First-principles data

ε-Tm$_{2}$S$_{3}$; HSE06 hybrid DFT (remark: 4f levels left out); theoretical least direct gap 3.79 eV